Q: What does B3LYP-D4/C-PCM give for the first transition state in the aqueous cleavage of the Zn-O bond of Zn(OH)(H2O)2-OZn(OH)(H2O)2 (a cluster model of an oxide of In, Ga, Zn or Sn, such as IGZO or ITO) by HBr (3 further explicit waters, etchant at 1 mol/L, its parts already together, a path on which the metal first binds the new group; at this point: Zn-Br forms)?
A: The Zn-O distance (bond to the leaving group) is 1.998 Å, the magnitude of the imaginary frequency is 56 cm-1, the Zn-Br distance (forming bond) is 3.096 Å and the angle between the forming bond and the bond to the leaving group is 81 degrees.